Relaxed structures from a DFT study of interstitial Ge at the 30° Shockley partial in Si (Fd-3m)

They can include metastable forms and reference structures, such as a clean host or a free molecule. Learned potentials proposed many of the starting structures, and made any amorphous part.

The defect in the perfect supercell (GeSi576, charge -1, net moment 1 μB), relaxed in r2SCAN:
577
Lattice="20.0042 -18.8602 0 20.0042 18.8602 0 0 0 15.3993" pbc="T T T"
Si 20.011 -16.499 0.002
Si 22.231 -15.715 0.003
Si 15.563 -13.357 0.001
Si 22.228 -13.358 0.004
Si 17.785 -12.571 0.002
Si 24.449 -12.573 0.003
Si 11.117 -10.216 0.001
Si 17.784 -10.214 0.002
Si 24.447 -10.216 0.005
Si 13.338 -9.429 0.001
Si 20.006 -9.429 0.001
Si 26.666 -9.437 0.013
Si 13.337 -7.072 0.002
Si 20.001 -7.071 0.001
Si 8.896 -6.284 0.001
Si 15.558 -6.286 0.002
Si 22.221 -6.289 -0.001
Si 8.896 -3.927 0.002
Si 15.562 -3.928 0.002
Si 22.229 -3.931 -0.001
Si 35.587 -3.923 0.004
Si 4.452 -3.142 0.002
Si 11.118 -3.14 0.002
Si 17.784 -3.142 0.001
Si 31.133 -3.137 0.003
Si 4.451 -0.785 0.002
Si 11.118 -0.782 0.004
Si 17.785 -0.784 0.002
Si 37.799 -0.779 0.002
Si 0.01 0.005 0.002
Si 6.672 0.002 0.004
Si 13.341 0.004 0.004
Si 20.008 0.001 0
Si 33.349 0.002 -0.001
Si 6.671 2.358 0.004
Si 13.34 2.361 0.007
Si 20.008 2.359 0.002
Si 33.346 2.359 0
Si 8.894 3.146 0.008
Si 15.563 3.147 0.005
Si 22.231 3.144 -0.001
Si 35.568 3.146 0.001
Si 8.895 5.498 0.005
Si 15.562 5.504 0.007
Si 22.231 5.502 0.001
Si 28.898 5.5 -0.001
Si 11.126 6.261 0.035
Si 17.786 6.29 0.004
Si 24.454 6.287 0
Si 31.121 6.286 0
Si 11.14 8.631 0.031
Si 17.791 8.647 0.005
Si 24.456 8.645 0.001
Si 13.36 9.446 0.012
Si 20.014 9.432 0.003
Si 26.678 9.431 0.001
Si 13.467 11.803 0.046
Si 20.02 11.789 0.004
Si 26.68 11.789 0.001
Si 15.663 12.582 0.043
Si 22.24 12.575 0.002
Si 22.235 14.932 0.002
Si 17.798 15.726 0.003
Si 28.841 -6.268 0.079
Si 18.896 -15.715 1.927
Si 18.895 -13.358 1.927
Si 25.565 -13.357 1.927
Si 14.449 -12.573 1.926
Si 21.116 -12.572 1.928
Si 14.449 -10.215 1.926
Si 21.113 -10.215 1.928
Si 27.782 -10.221 1.935
Si 10.006 -9.429 1.925
Si 16.671 -9.429 1.926
Si 23.332 -9.429 1.927
Si 10.005 -7.072 1.925
Si 16.668 -7.072 1.927
Si 23.311 -7.073 1.937
Si 30.031 -7.083 1.941
Si 12.225 -6.285 1.925
Si 18.889 -6.287 1.926
Si 25.524 -6.296 1.934
Si 32.259 -6.29 1.918
Si 5.564 -3.927 1.927
Si 12.228 -3.927 1.927
Si 18.894 -3.929 1.926
Si 25.559 -3.941 1.921
Si 32.243 -3.936 1.926
Si 27.79 -3.167 1.912
Si 7.786 -3.141 1.928
Si 14.45 -3.141 1.927
Si 21.117 -3.144 1.923
Si 34.464 -3.143 1.925
Si 1.121 -0.782 1.928
Si 7.785 -0.784 1.928
Si 14.451 -0.784 1.929
Si 21.118 -0.786 1.924
Si 27.789 -0.803 1.916
Si 34.459 -0.786 1.924
Si 3.342 0.004 1.928
Si 10.008 0.002 1.931
Si 16.673 0.003 1.927
Si 23.342 -0.001 1.921
Si 30.009 -0.003 1.922
Si 36.681 0.002 1.926
Si 3.34 2.361 1.928
Si 10.008 2.358 1.932
Si 16.674 2.36 1.929
Si 23.342 2.357 1.923
Si 30.009 2.355 1.923
Si 36.679 2.359 1.926
Si 5.561 3.146 1.929
Si 12.236 3.131 1.943
Si 18.896 3.146 1.927
Si 25.565 3.142 1.922
Si 32.232 3.142 1.924
Si 12.238 5.48 1.948
Si 18.897 5.503 1.928
Si 25.565 5.5 1.924
Si 32.232 5.5 1.925
Si 7.785 6.285 1.928
Si 14.455 6.284 1.937
Si 21.12 6.289 1.926
Si 27.787 6.287 1.924
Si 14.463 8.641 1.931
Si 21.124 8.646 1.928
Si 27.788 8.644 1.925
Si 10.001 9.42 1.939
Si 16.687 9.43 1.936
Si 23.346 9.432 1.926
Si 23.35 11.789 1.927
Si 18.94 12.576 1.947
Si 25.571 12.575 1.926
Si 18.908 14.934 1.929
Si 21.128 15.721 1.928
Si 16.735 11.787 1.961
Si 13.333 -7.072 3.85
Si 26.668 -7.069 3.843
Si 15.552 -6.285 3.848
Si 22.227 -3.93 3.848
Si 28.899 -3.942 3.846
Si 17.782 -3.141 3.85
Si 24.452 -3.144 3.843
Si 31.121 -3.15 3.844
Si 24.451 -0.786 3.846
Si 31.122 -0.791 3.846
Si 20.006 0.002 3.848
Si 26.677 -0.007 3.841
Si 33.344 -0.002 3.848
Si 26.676 2.353 3.844
Si 33.343 2.356 3.849
Si 22.23 3.146 3.847
Si 28.898 3.143 3.847
Si 22.231 5.503 3.85
Si 28.898 5.5 3.849
Si 24.454 6.289 3.848
Si 31.12 6.287 3.85
Si 24.457 8.646 3.85
Si 26.679 9.432 3.85
Si 20.009 -16.501 3.852
Si 22.231 -15.714 3.852
Si 15.56 -13.36 3.851
Si 22.23 -13.356 3.852
Si 17.782 -12.573 3.852
Si 24.453 -12.57 3.852
Si 11.116 -10.216 3.85
Si 17.779 -10.216 3.852
Si 24.449 -10.212 3.851
Si 13.337 -9.429 3.85
Si 20 -9.429 3.852
Si 26.672 -9.425 3.852
Si 19.988 -7.072 3.856
Si 8.898 -6.285 3.851
Si 22.206 -6.288 3.854
Si 28.897 -6.297 3.871
Si 8.897 -3.928 3.852
Si 15.559 -3.927 3.852
Si 35.574 -3.93 3.851
Si 4.456 -3.139 3.853
Si 11.118 -3.142 3.853
Si 4.454 -0.782 3.853
Si 11.119 -0.785 3.855
Si 17.783 -0.784 3.851
Si 37.793 -0.785 3.851
Si 0.007 0.002 3.852
Si 6.676 0.004 3.853
Si 13.344 -0.005 3.86
Si 13.345 2.348 3.864
Si 6.674 2.362 3.854
Si 20.007 2.359 3.851
Si 8.897 3.146 3.856
Si 15.565 3.142 3.857
Si 35.565 3.143 3.85
Si 8.896 5.504 3.855
Si 15.566 5.5 3.858
Si 11.122 6.285 3.861
Si 17.789 6.286 3.857
Si 11.117 8.643 3.858
Si 17.795 8.643 3.858
Si 13.343 9.433 3.851
Si 20.018 9.431 3.856
Si 13.349 11.792 3.853
Si 20.04 11.788 3.866
Si 26.682 11.789 3.85
Si 15.576 12.573 3.857
Si 22.254 12.576 3.86
Si 22.239 14.934 3.853
Si 17.791 15.718 3.852
Si 18.896 -15.716 5.776
Si 18.895 -13.358 5.776
Si 25.565 -13.354 5.778
Si 14.448 -12.574 5.775
Si 21.117 -12.571 5.777
Si 14.446 -10.216 5.776
Si 21.114 -10.214 5.775
Si 27.786 -10.21 5.777
Si 10.006 -9.429 5.775
Si 16.666 -9.43 5.775
Si 23.336 -9.428 5.775
Si 10.006 -7.072 5.777
Si 16.654 -7.072 5.774
Si 23.33 -7.071 5.772
Si 30.006 -7.071 5.786
Si 12.227 -6.286 5.777
Si 18.868 -6.285 5.771
Si 25.558 -6.289 5.762
Si 32.233 -6.289 5.773
Si 5.567 -3.926 5.777
Si 12.229 -3.929 5.778
Si 18.89 -3.928 5.774
Si 25.562 -3.93 5.767
Si 32.233 -3.931 5.771
Si 7.787 -3.14 5.778
Si 14.451 -3.144 5.78
Si 21.113 -3.14 5.77
Si 27.786 -3.144 5.764
Si 34.457 -3.145 5.774
Si 1.119 -0.783 5.776
Si 7.787 -0.782 5.778
Si 14.453 -0.788 5.784
Si 21.116 -0.783 5.772
Si 27.785 -0.786 5.769
Si 34.457 -0.787 5.774
Si 3.341 0.004 5.777
Si 10.009 0.004 5.78
Si 16.674 0 5.779
Si 23.338 0.006 5.768
Si 30.009 -0.001 5.769
Si 36.679 0 5.775
Si 3.34 2.361 5.777
Si 10.008 2.361 5.782
Si 16.675 2.357 5.78
Si 23.34 2.361 5.772
Si 30.009 2.356 5.772
Si 36.678 2.358 5.775
Si 5.562 3.148 5.778
Si 12.231 3.145 5.784
Si 18.898 3.144 5.778
Si 25.563 3.145 5.768
Si 32.231 3.143 5.774
Si 12.23 5.503 5.787
Si 18.9 5.501 5.78
Si 25.565 5.502 5.772
Si 32.23 5.5 5.774
Si 7.784 6.292 5.78
Si 14.453 6.29 5.781
Si 21.123 6.287 5.777
Si 27.787 6.289 5.773
Si 14.453 8.648 5.777
Si 21.128 8.644 5.778
Si 27.789 8.645 5.775
Si 10.006 9.433 5.78
Si 16.678 9.432 5.779
Si 23.35 9.431 5.777
Si 16.687 11.789 5.78
Si 23.362 11.789 5.78
Si 18.91 12.575 5.779
Si 25.579 12.576 5.779
Si 18.904 14.932 5.776
Si 21.126 15.719 5.777
Si 20.009 -16.5 7.701
Si 22.232 -15.713 7.702
Si 15.56 -13.359 7.7
Si 22.23 -13.356 7.702
Si 17.782 -12.573 7.7
Si 24.453 -12.569 7.703
Si 11.116 -10.216 7.701
Si 17.778 -10.216 7.7
Si 24.449 -10.211 7.7
Si 13.337 -9.429 7.701
Si 19.998 -9.429 7.698
Si 26.672 -9.424 7.7
Si 13.334 -7.072 7.703
Si 19.978 -7.072 7.688
Si 26.663 -7.067 7.688
Si 8.9 -6.284 7.703
Si 15.554 -6.287 7.703
Si 22.191 -6.285 7.679
Si 28.893 -6.284 7.696
Si 8.898 -3.927 7.703
Si 15.561 -3.93 7.704
Si 22.222 -3.927 7.693
Si 28.896 -3.927 7.691
Si 35.572 -3.928 7.699
Si 4.455 -3.14 7.702
Si 11.119 -3.141 7.703
Si 17.782 -3.142 7.701
Si 24.446 -3.135 7.687
Si 31.12 -3.143 7.694
Si 4.453 -0.782 7.702
Si 11.119 -0.783 7.705
Si 17.785 -0.785 7.703
Si 24.448 -0.779 7.69
Si 31.12 -0.785 7.695
Si 37.793 -0.784 7.7
Si 0.007 0.002 7.701
Si 6.675 0.005 7.703
Si 13.341 0.004 7.707
Si 20.007 0.001 7.7
Si 26.67 0.01 7.688
Si 33.344 0 7.698
Si 6.674 2.363 7.704
Si 13.34 2.363 7.71
Si 20.009 2.358 7.702
Si 26.673 2.364 7.693
Si 33.343 2.357 7.699
Si 8.896 3.15 7.706
Si 15.564 3.146 7.705
Si 22.231 3.145 7.699
Si 28.897 3.147 7.695
Si 35.565 3.143 7.7
Si 8.894 5.508 7.708
Si 15.563 5.503 7.706
Si 22.233 5.502 7.702
Si 28.898 5.503 7.698
Si 11.118 6.292 7.712
Si 17.787 6.288 7.704
Si 24.456 6.287 7.699
Si 31.12 6.287 7.7
Si 17.791 8.646 7.702
Si 24.459 8.644 7.701
Si 11.117 8.65 7.706
Si 13.342 9.434 7.703
Si 20.015 9.431 7.701
Si 26.68 9.431 7.701
Si 13.348 11.791 7.69
Si 20.027 11.789 7.698
Si 26.684 11.789 7.703
Si 15.574 12.574 7.702
Si 22.246 12.576 7.7
Si 22.238 14.933 7.701
Si 17.791 15.718 7.7
Si 18.896 -15.716 9.626
Si 18.894 -13.359 9.625
Si 25.564 -13.354 9.63
Si 14.45 -12.572 9.625
Si 21.115 -12.573 9.626
Si 14.449 -10.215 9.626
Si 21.11 -10.216 9.623
Si 27.777 -10.209 9.629
Si 10.006 -9.429 9.626
Si 16.671 -9.43 9.626
Si 23.329 -9.429 9.621
Si 30.001 -9.422 9.626
Si 10.007 -7.072 9.628
Si 16.666 -7.072 9.626
Si 23.283 -7.072 9.596
Si 30.024 -7.069 9.601
Si 12.227 -6.285 9.628
Si 18.886 -6.286 9.624
Si 25.48 -6.277 9.565
Si 32.242 -6.278 9.607
Si 5.565 -3.927 9.627
Si 12.229 -3.927 9.628
Si 18.893 -3.929 9.625
Si 25.55 -3.922 9.608
Si 32.238 -3.923 9.617
Si 7.786 -3.14 9.627
Si 14.451 -3.142 9.628
Si 21.116 -3.142 9.622
Si 27.775 -3.127 9.604
Si 34.461 -3.141 9.623
Si 1.12 -0.783 9.625
Si 7.786 -0.782 9.628
Si 14.452 -0.784 9.63
Si 21.118 -0.785 9.624
Si 27.779 -0.774 9.61
Si 34.458 -0.783 9.623
Si 3.341 0.004 9.626
Si 10.008 0.004 9.629
Si 16.674 0.003 9.628
Si 23.341 0.002 9.621
Si 30.005 0.007 9.616
Si 36.681 0.002 9.624
Si 3.34 2.361 9.627
Si 10.006 2.362 9.631
Si 16.674 2.36 9.63
Si 23.342 2.359 9.623
Si 30.008 2.362 9.619
Si 36.678 2.359 9.625
Si 5.562 3.149 9.629
Si 18.897 3.145 9.627
Si 25.564 3.145 9.622
Si 32.232 3.145 9.623
Si 12.227 3.153 9.636
Si 12.224 5.514 9.644
Si 18.898 5.503 9.629
Si 25.565 5.502 9.624
Si 32.232 5.502 9.624
Si 7.783 6.294 9.634
Si 14.452 6.289 9.631
Si 21.121 6.288 9.626
Si 27.788 6.287 9.624
Si 14.459 8.646 9.625
Si 21.124 8.646 9.626
Si 27.789 8.644 9.626
Si 16.683 9.433 9.626
Si 23.347 9.431 9.625
Si 16.704 11.791 9.618
Si 23.352 11.789 9.626
Si 18.92 12.576 9.62
Si 25.572 12.576 9.626
Si 18.905 14.934 9.624
Si 21.126 15.72 9.625
Si 28.808 -6.217 11.403
Si 24.448 -10.213 11.544
Si 26.662 -9.405 11.539
Si 19.997 -7.071 11.549
Si 26.599 -7.043 11.463
Si 22.216 -6.287 11.544
Si 22.227 -3.929 11.546
Si 28.896 -3.885 11.528
Si 35.576 -3.925 11.547
Si 24.45 -3.143 11.541
Si 31.125 -3.123 11.532
Si 24.451 -0.786 11.545
Si 31.123 -0.771 11.539
Si 37.795 -0.783 11.549
Si 20.008 0.001 11.55
Si 26.674 0.002 11.543
Si 33.349 0.005 11.549
Si 26.675 2.358 11.546
Si 33.347 2.361 11.548
Si 22.231 3.144 11.549
Si 28.898 3.144 11.547
Si 35.569 3.147 11.55
Si 28.899 5.501 11.549
Si 31.121 6.287 11.55
Si 11.128 8.672 11.541
Si 13.398 11.777 11.484
Si 20.023 11.79 11.549
Si 15.602 12.577 11.539
Si 22.242 12.575 11.55
Si 17.793 15.72 11.55
Si 20.009 -16.501 11.55
Si 22.23 -15.715 11.552
Si 15.563 -13.357 11.55
Si 22.229 -13.358 11.551
Si 17.785 -12.571 11.551
Si 24.449 -12.572 11.554
Si 11.117 -10.216 11.551
Si 17.784 -10.214 11.551
Si 13.339 -9.429 11.551
Si 20.005 -9.429 11.551
Si 13.338 -7.072 11.552
Si 8.896 -6.285 11.552
Si 15.559 -6.286 11.552
Si 8.896 -3.927 11.552
Si 15.562 -3.928 11.552
Si 4.454 -3.14 11.551
Si 11.118 -3.14 11.553
Si 17.784 -3.142 11.551
Si 4.452 -0.783 11.552
Si 11.118 -0.782 11.554
Si 17.785 -0.784 11.552
Si 0.007 0.002 11.55
Si 6.674 0.005 11.552
Si 13.341 0.003 11.554
Si 6.673 2.363 11.554
Si 13.34 2.361 11.557
Si 20.008 2.359 11.552
Si 15.563 3.148 11.555
Si 8.896 3.152 11.555
Si 8.887 5.508 11.565
Si 15.562 5.506 11.558
Si 22.232 5.502 11.551
Si 11.109 6.306 11.573
Si 17.787 6.29 11.554
Si 24.454 6.287 11.55
Si 17.791 8.647 11.553
Si 24.456 8.645 11.551
Si 13.357 9.43 11.553
Si 20.014 9.432 11.551
Si 26.678 9.431 11.55
Si 26.68 11.789 11.552
Si 22.236 14.933 11.551
Si 28.694 -7.448 13.33
Si 25.555 -6.288 13.445
Si 18.902 -15.709 13.476
Si 18.899 -13.353 13.476
Si 25.549 -13.377 13.478
Si 14.45 -12.573 13.475
Si 21.12 -12.568 13.477
Si 14.45 -10.215 13.476
Si 21.121 -10.211 13.475
Si 27.752 -10.219 13.473
Si 10.006 -9.429 13.475
Si 16.672 -9.429 13.476
Si 23.342 -9.426 13.474
Si 10.006 -7.072 13.476
Si 16.669 -7.072 13.476
Si 23.332 -7.067 13.47
Si 12.227 -6.285 13.476
Si 18.89 -6.286 13.475
Ge 32.423 -6.208 13.454
Si 5.564 -3.927 13.476
Si 12.229 -3.927 13.477
Si 18.895 -3.929 13.475
Si 25.556 -3.935 13.466
Si 32.252 -3.844 13.463
Si 7.785 -3.139 13.477
Si 14.451 -3.141 13.477
Si 21.118 -3.144 13.473
Si 27.778 -3.143 13.46
Si 34.483 -3.118 13.475
Si 1.115 -0.788 13.476
Si 7.785 -0.782 13.478
Si 14.451 -0.784 13.479
Si 21.119 -0.786 13.474
Si 27.787 -0.786 13.466
Si 34.474 -0.768 13.474
Si 3.336 -0.004 13.476
Si 10.007 0.006 13.479
Si 16.674 0.003 13.477
Si 23.342 -0.001 13.472
Si 30.011 0 13.47
Si 36.693 0.015 13.475
Si 3.331 2.35 13.477
Si 10.006 2.364 13.481
Si 16.674 2.36 13.479
Si 23.342 2.357 13.474
Si 30.01 2.357 13.472
Si 36.686 2.369 13.475
Si 5.55 3.134 13.478
Si 12.229 3.15 13.48
Si 18.897 3.146 13.477
Si 25.565 3.142 13.473
Si 32.233 3.143 13.473
Si 12.226 5.506 13.493
Si 18.897 5.503 13.478
Si 25.565 5.5 13.475
Si 32.233 5.501 13.474
Si 7.756 6.267 13.487
Si 14.449 6.293 13.483
Si 21.12 6.288 13.476
Si 27.788 6.287 13.474
Si 14.46 8.65 13.488
Si 21.123 8.646 13.477
Si 27.788 8.644 13.475
Si 9.998 9.333 13.493
Si 16.682 9.434 13.479
Si 23.346 9.432 13.476
Si 16.697 11.791 13.479
Si 23.349 11.789 13.476
Si 18.913 12.574 13.473
Si 25.57 12.576 13.476
Si 18.902 14.932 13.475
Si 21.123 15.716 13.476
Si 30.784 -7.456 14.552
Si 26.634 -7.08 15.392
Si 28.913 -3.921 15.369
Si 24.453 -3.148 15.395
Si 24.453 -0.79 15.395
Si 31.124 -0.782 15.397
Si 26.677 -0.005 15.394
Si 26.676 2.354 15.397
Si 28.898 3.142 15.397
